formula  symmetry  theory  directional harmonic mean hole mass ⟨1/m_h*⟩⁻¹ [m₀]
Mg2Hg2SeTe3  P-4m2  r2SCAN  0.259